Compound & Symmetry & Case & Theory & Remark & Result \\
\hline
Ga3AlN3P & P3m1 & - & PET-OMat-S (machine-learned potential) & - & formation energy -0.42 eV per atom \\
SrAg$_2$PbCl$_6$ & R$\bar{3}$, no. 148 & under uniaxial strain of +0.75% in the [1$\bar{1}$00] direction & DFT-PBEsol & - & volume 28.3 Å³ per atom \\
TaCu$_2$Ga$_3$ & P4/mmm, no. 123 & - & vdW-DF2 & without LO-TO splitting & highest zone-center phonon frequency 176 cm⁻¹ \\
AgCuIn$_4$ & P4/mmm, no. 123 & - & MACE-MPA-0 (machine-learned potential) & without LO-TO splitting & highest zone-center phonon frequency 135 cm⁻¹ \\
CsBrF2 & Pnnm & at 4 GPa & r²SCAN+D4 & - & theoretical smallest direct gap 3.924 eV \\
In2Sc2Zr & I4/mmm & - & DFT-PBEsol & - & formation energy -0.16 eV per atom \\
Ta$_2$CAs & R3m, no. 160 & - & mBEEF & - & volume 13.7 Å³ per atom \\
InSiS3 & P-31m & +0.5% biaxial strain in the (0001) plane & HSE06+D3 & - & theoretical smallest direct gap 2.973 eV; energy relative to the unstrained cell 0.496 meV/atom; mean in-plane stress, positive in tension 0.800 GPa \\
MgRh$_2$PtB & P4/mmm, no. 123 & - & PBEsol+DMFT & - & largest lasting moment of a d shell in the paramagnet 0.133 μB; largest instantaneous moment of a d shell 1.170 μB; mass enhancement of the quasiparticles 1.185 \\
MgCu$_2$HfTe$_4$ & I$\bar{4}$2m, no. 121 & - & DFT-PBEsol & - & theoretical band gap 0.86 eV \\
Ru3Cu2Ag & P3m1 & - & DFT (r2SCAN) & - & resistivity times mean free path, ρλ (mean over directions) 7.346 10⁻¹⁶ Ω m²; resistivity times mean free path, ρλ (in the basal plane) 5.789 10⁻¹⁶ Ω m²; resistivity times mean free path, ρλ (along c) 15.89 10⁻¹⁶ Ω m² \\
TaV$_2$ & I4/mmm, no. 139 & - & DFT-PBEsol & - & resistivity at 300 K 29.1 μΩ cm \\